{"compound": "orthorhombic CsCaAs", "space_group": "Pnma, no. 62", "method": "r²SCAN+rVV10", "ρ_calc [g/cm^3]": 4.13, "energy relative to the most stable decomposition products [meV atom⁻¹]": 82, "atomization energy per atom [eV/atom]": 3.02}
{"compound": "LiBiF6", "space_group": "R-3", "system": "(01-12) surface", "method": "r²SCAN+rVV10", "semi-local DFT ionization potential (IP) [eV]": 11.08, "EA (semi-local DFT) [eV]": 7.39}
{"compound": "tetragonal RbAcRh4As4", "space_group": "P4/mmm, no. 123", "method": "r²SCAN+rVV10", "ΔH_f [eV/atom]": -0.8}
{"compound": "layered LiCoO2", "method": "TASK", "calculated E_gap [eV]": 1.8}
{"compound": "delafossite SmCuO2", "method": "r²SCAN", "ρ_calc [g/cm^3]": 6.20, "energy relative to the most stable decomposition products [meV atom⁻¹]": 34}
{"compound": "orthorhombic Nb3BS", "space_group": "Cmcm, no. 63", "method": "r²SCAN+rVV10", "average volume per atom [Å3/atom]": 15}
{"compound": "WS2 with Nb impurities at 10^20.7 cm⁻³, grown at 1100 °C under conditions corresponding to 0.8 on a scale from anion-poor (0) to anion-rich (1)", "method": "VASP (PBEsol)", "remark": "in holes, at the solubility limit", "doping limit in cm⁻³ (log10)": 20.93}
{"compound": "4-fold coordinated vacancy with a neighboring Ge atom in Y2O3 at a relative chemical potential Δμ(O) of −3 eV", "method": "VASP (PBEsol, Makov-Payne)", "thermal ionisation energy of the first trapped electron [eV]": 2.09, "vertical excitation energy of the first trapped electron to the conduction band edge [eV]": 3.65}
{"compound": "cubic Fe8Co15B6", "space_group": "Fm-3m, no. 225", "method": "r²SCAN", "ΔH_f [eV/atom]": -0.1}
{"compound": "tetragonal La2Ru2Ge2N", "space_group": "P-4m2, no. 115", "system": "spin-paired calculation", "method": "r²SCAN", "ΔH_f [eV/atom]": -0.7}
{"compound": "orthorhombic GaTeI", "space_group": "Pnnm, no. 58", "method": "r²SCAN+rVV10", "calculated E_gap [eV]": 1.9}
{"compound": "orthorhombic Y2Ru5B4(0 1 0) surface", "space_group": "Fmmm, no. 69", "method": "GGA-PBE", "DFT-PBE activation barrier E_a for N2 dissociation from the gas phase [eV]": 0.00, "PBE dissociation barrier of adsorbed N2 [eV]": 1.01, "PBE energy of the N2 dissociation TS relative to the gas-phase molecule and clean surface [eV]": -0.58, "DFT-PBE adsorption energy E_ads of intact N2 [eV]": -1.59, "PBE energy of N2 fragments co-adsorbed on neighbouring sites [eV]": -2.06}
{"compound": "MgTlBi", "space_group": "Pnma", "method": "r²SCAN", "ρ_calc [g/cm^3]": 8.00, "energy relative to the most stable decomposition products [meV atom⁻¹]": -16, "atomization energy per atom [eV/atom]": 2.24}
{"compound": "TiN: the TiN(001) surface with 1 C, 1 O and 2 H added, and 1 Ti removed, structure 714c7c", "method": "r²SCAN", "energy change from the start [eV]": -1.71}
{"compound": "2H-SnS2", "space_group": "P-3m1", "method": "HSE06", "calculated E_gap [eV]": 2.3, "observed": "band gap = 2.21 eV (single crystal, grown by chemical vapor transport)"}
{"compound": "Pt/Pd/Ir(111) surface", "method": "Our DFT code (PBE)", "d-band center [eV]": -2.36, "energy of the most favorable exchange with the second layer [eV]": 0.02, "height of OH above the scaling line [eV]": 0.28, "ORR overpotential [V]": 0.556}
{"compound": "K3MoO4(OH)", "space_group": "Cc", "method": "HSE06", "calculated E_g (direct) [eV]": 5.20}
{"compound": "tetragonal KLiPt3Ga4", "space_group": "P4/mmm, no. 123", "method": "GGA-PBE", "ρ_calc [g/cm^3]": 9.20, "atomization energy per atom [eV/atom]": 3.82, "DOS at the Fermi level [per eV per atom]": 0.37}
{"compound": "tetragonal BaZnSi(0 0 1) surface", "space_group": "P4/nmm, no. 129", "method": "GGA-PBE", "WF [eV]": 1.9}
{"compound": "tetragonal FeCu2Al7", "space_group": "P4/mnc, no. 128", "system": "H(i)", "method": "r²SCAN", "H–host binding energy for a single guest atom [eV]": -0.13, "change in cell volume induced by one extra hydrogen atom [Å3]": 2.3, "H-induced change in net cell magnetic moment (one atom added) [μ_B]": 0.00}
{"compound": "trigonal LiY2O2N", "space_group": "P-3m1, no. 164", "method": "r²SCAN", "average volume per atom [Å3/atom]": 13}
{"compound": "BaPb", "space_group": "Cmcm", "system": "(010) surface", "method": "GGA-PBE", "surface energy γ [J m⁻²]": 0.2}
{"compound": "Y2C electride", "space_group": "R-3m", "method": "r²SCAN+rVV10", "largest local moment [μ_B]": 0.02, "magnetization [T]": 0.05, "magnitude of the spin polarization at the Fermi level [%]": 6}
{"compound": "ZnTe with Cu impurities at 10^20.7 cm⁻³, grown at 1000 °C under conditions corresponding to 1 on a scale from anion-poor (0) to anion-rich (1)", "method": "VASP (PBEsol with hybrid band edges)", "log10 hole carrier concentration (cm-3)": 19.85, "compensating charge density (log10 of the value in cm⁻³)": 19.8, "log10 of the solubility limit in cm⁻³": 20.00, "thermodynamic supersaturation [eV]": 0.146}
{"compound": "tetragonal Lu5Pt2Sn", "space_group": "I4/mcm, no. 140", "method": "GGA-PBE", "calculated E_gap [eV]": 0.0}
{"compound": "hexagonal PrAuSi(10-12) surface", "space_group": "P63/mmc, no. 194", "method": "r²SCAN", "WF [eV]": 3.6}
{"compound": "BN: monolayer hexagonal BN with 2 N removed, structure 7943f7", "method": "Our DFT code (PBEsol)", "energy change from the start [eV]": -1.61}
{"compound": "Si: silicon with 2 P added and 3 Si removed, structure 1542ca", "method": "Our DFT code (PBEsol)", "energy change from the start [eV]": -0.62}
{"compound": "B2 PdBe", "method": "GGA-PBE", "ΔH_f [eV/atom]": -0.6}
{"compound": "La2GeI2", "space_group": "R-3m", "method": "r²SCAN+rVV10", "ρ_calc [g/cm^3]": 5.35, "energy relative to the most stable decomposition products [meV atom⁻¹]": -16, "atomization energy per atom [eV/atom]": 4.58}
{"compound": "orthorhombic AcNiGe2", "space_group": "Cmcm, no. 63", "method": "r²SCAN", "net magnetization [μ_B/atom]": 0.0}
{"compound": "tetragonal Pr2Ni3As2P2", "space_group": "P-4m2, no. 115", "method": "r²SCAN", "ΔH_f [eV/atom]": -1.0}